Calculated properties

| formula | symmetry | case | method | result |
|---|---|---|---|---|
| AlTi$_{4}$Ge$_{6}$Si | I-4m2 | - | r²SCAN | elastic shear modulus 92 GPa; Young's modulus E 220 GPa |
| C6ON4 | P21/c | - | evGW0 | calculated E$_{gap}$ 8.61 eV |
| B2 AlSc | Pm-3m | - | PBEsol | V/N 18.7 A^3/atom |
| barium aluminum fluoride Ba$_{3}$AlF$_{9}$ | Pnma | (111) face | r²SCAN | specific surface energy 0.53 J/m² |
| sodium silver oxide NaAg$_{3}$O$_{2}$ | Ibam | - | r²SCAN | calculated E$_{gap}$ 0.94 eV |
| yttrium aluminum telluride YAlTe$_{3}$ | Cmc2$_{1}$ | - | HSE06 | calculated E$_{gap}$ 1.60 eV |
| Mn2Sn3O8 | P63mc | - | r²SCAN | E$_{f}$ -1.82 eV per atom |
| InTeS | P2$_{1}$/c | (11-1) face | r²SCAN+rVV10 | specific surface energy 0.34 J/m² |